Na2PdCl6 (sodium palladium chloride) [R-3] was studied in PBEsol, where its m_h* (harmonic average over directions) equals 4.282 m_e.

In3Ga2P5 (indium gallium phosphide) [C2] was studied in LDA, where its m_h* (harmonic average over directions) equals 0.152 m_e.

Within r2SCAN+rVV10, In2GaAlSe6 (indium gallium aluminum selenide) [C2/c] is found to have a m_h* (harmonic average over directions) of 1.171 m_e.

Within LDA, an ultrathin sheet of PdP2S6 [C2] (3 monolayers) is found to have a m_h* (harmonic average over directions) of 0.673 m_e.

Within PBEsol, Au4In3SbO8 [R-3m] is found to have a m_h* (harmonic average over directions) of 1.492 m_e and a ΔH_mix relative to AuInO2 (R-3m) and AuSbO2 (R-3m) of -18.99 meV atom⁻¹.

BiI2Br [P1] was studied in PBEsol+D3, where its m_h* (harmonic average over directions) equals 1.080 m_e.

Within MS1, La3LuAl4O12 (lanthanum lutetium aluminum oxide) [Im-3m] (remark: doubtful) is found to have a m_h* (harmonic average over directions) of 0.850 m_e.

Within r²SCAN, CsLiTiF6 (cesium lithium titanium fluoride) [P312] is found to have a m_h* (harmonic average over directions) of 2.339 m_e.